Crystal & Symmetry & Theory & Formation energy [eV/atom] \\
\hline
cesium silver iron chloride double perovskite & - & r2SCAN+U+rVV10 & -1.56 \\
Sr2ScSbO6 & P21/c & r2SCAN+rVV10 & -3.04 \\
AlF7ScTl & Pm & r2SCAN+rVV10 & -3.67 \\
Ti5Sn & P-62m & DFT (r2SCAN) & -0.15 \\
BaAg2F8 & I422 & DFT (r2SCAN) & -2.05 \\
CsLiF2 & C2/c & hybrid DFT (HSE06) & -2.90 \\
BaS·8H2O & Amm2 & r2SCAN+rVV10 & -1.15 \\
LiGaO2 & Pmc21 & DFT (r2SCAN) & -2.21 \\